| Formula | System | Theory | Remark | Bond distance R(N–Si) [Å] | Length of the N-Ti bond to the substrate [Å] | Height along the surface normal, measured from the adsorbate-free slab's topmost heavy atom [Å] |
|---|---|---|---|---|---|---|
| clean TiN(100) surface | N atom (in H6NSi2; bonded to 2 Si, and to Ti of the surface) of the adsorbed product of the step SiH3(NSi2H6) → SiH3* + NSi2H6*, surface coverage 0.86 nm⁻² | r2SCAN+rVV10 | the program warned about the relaxation's electronic state; the product may have lower forms | 1.71 | 2.18 | 2.1 |